First-principles data

According to DFT (PBEsol), TaAu (Pmma) has a calculated VBM–CBM gap of 0.00 eV.
According to r2SCAN+D3(BJ), PNO₂Cl₆ (C2/m) has a calculated VBM–CBM gap of 1.32 eV.
According to HSE06 hybrid DFT, cubic antiperovskite Sr₃SnO has a calculated VBM–CBM gap of 0.18 eV.
According to optB88-vdW, LiAg₂Ga₃O₆ (C2/m) has a calculated VBM–CBM gap of 1.35 eV.
According to DFT (PBEsol), Nb₅Cu (Cmmm) (same cell size and shape as V₅Cu) has a calculated VBM–CBM gap of 0.00 eV.
At the HSE06 hybrid DFT level, SrCoO₆I (P312) (remark: doubtful: two programs disagree under PBEsol) shows a calculated VBM–CBM gap of 4.40 eV.
At the DFT (PBEsol) level, MgIn₂HfO₆ (R3) shows a calculated VBM–CBM gap of 2.56 eV.
At the HSEsol level, TiAl2 (Cmcm) (on the lattice of MoAl2) shows a calculated VBM–CBM gap of 0.00 eV.